Computed values

hydroxylated m-HfO2(-111) surface (OH coverage: 2.3 nm⁻² terminal, 2.3 nm⁻² bridging), band of the bend of OH bonded to Hf (one mode per cell) at the reacting site before the step O-H* + SiCl4 → O-SiCl3* + HCl, 1.3 nm² cell | rev-vdW-DF2 (remark: not checked against measurements) | surface-normal component of the infrared intensity per cell 21 km/mol
reaction NiI* → Ni* + I* on Ni/Si-terminated NiSi(010) (axes b < a < c) | RPBE//rev-vdW-DF2 (remark: this method puts whole depositions too far uphill) | reaction energy with each species adsorbed separately 0.21 eV